{"formula": "single W atom adsorbed on free-standing monolayer 2H-WSe₂ under −2% biaxial strain", "xc": "HSE06", "remark": "the same atoms are lower as another defect; not checked against measurements", "formation energy when neutral (from bcc W) [eV]": 7.11, "formation energy when neutral (W-rich) [eV]": 7.11, "formation energy when neutral (Se-rich) [eV]": 9.02}